Calculated properties

Within PET-OMat-S (machine-learned potential), WMnNi2 [I4/mmm] (remark: without LO-TO splitting) is found to have a highest zone-center phonon of 255 cm⁻¹.

YHfP2 [R-3m] was studied in PBEsol (remark: without LO-TO splitting), where its highest zone-center phonon equals 352 cm⁻¹.